Mg14InBi [P-6m2], neutral In interstitial, 48-atom cell; DFT (r2SCAN); electronic density of states near the Fermi level (within about 0.4 eV) 0.399 states/eV per atom
Mg2Zn3Se4Te [R3m], neutral Te_Se center (site 4 of 4), 40-atom cell, μi = μi(pure element); PBEsol+D3(BJ) (remark: doubtful: it includes the strain energy of another functional's geometry); E_form 0.9 eV
Ge6SSe4Te [P1]; SG4; calculated E_LUMO − E_HOMO 0.132 eV
Bi4Fe8SO17 [Pm]; r²SCAN+rVV10 (remark: not the ground state); largest on-site spin moment 4.071 μB
BaV3O8 [P21/m], Mn_V center (site 1 of 3), substituted fraction x = 1/12; DFT (r2SCAN); unit cell dimension a 7.409 angstrom; b-axis length 5.507 angstrom; cell length c 8.269 angstrom; average of the 4 shortest interatomic distances from the doping site 1.793 angstrom; relative variation of the volume per atom -0.102 %
ZrW4Mo5 [P4/mmm], (110) surface, 6.7 Å film; vdW-DF3-opt2 (remark: doubtful: it includes the strain energy of another functional's geometry); surface energy per unit area 3.2 J/m²
TaNb2Mn3 (110) [P4/mmm], 4.3 Å thin film; AM05 (remark: doubtful: it includes the strain energy of another functional's geometry); surface energy per unit area 3.1 J/m²
TiVW (100) [P4/nmm], 7.7 Å thin film; DFT (r2SCAN); electronic density of states near the Fermi level (within about 0.2 eV) 0.925 states/eV per atom
Ca2Sc3InO8 [Cm]; DFT (r2SCAN) (remark: doubtful); hole effective mass mh* harmonically averaged over directions 1.475 m_0
AuInSn [F-43m]; DFT (PBEsol); E_f -0.2 eV atom⁻¹
Y2HfP3 [P-3m1]; DFT (PBEsol); electronic density of states near the Fermi level (within about 0.4 eV) 0.255 states/eV per atom
SnB2O3F2 [P31m]; r²SCAN+rVV10; me* 1.10 m_0
WTiMo2S8 [Imm2], neutral Ti_Mo center, calculated in a cell of 24 atoms; r²SCAN+D3(BJ); electronic density of states near the Fermi level (within about 0.4 eV) 0.469 states/eV per atom
C2N2H5Cl [Cmc21]; rSCAN (remark: doubtful); me* 3.48 m_0
Eu2H3Br (11-20) [P-3m1], 4.0 Å thin film; PBEsol+SOC; largest on-site spin moment 6.611 μB; largest magnitude of the atomic orbital moment μL 0.148 μB
In2Al2PSb2As [Cmm2]; hybrid DFT (HSE06); shear modulus (VRH average) 32.68 GPa; Hill Young's modulus EH 82.98 GPa; ΔE_mix vs. Cmm2 In2Al2PAs3 and Cmm2 In2Al2PSb3 18.39 meV atom⁻¹; VRH Poisson's ratio 0.270; HV (empirical estimate) 4.934 GPa; speed of sound (longitudinal, polycrystalline) 4.688 km/s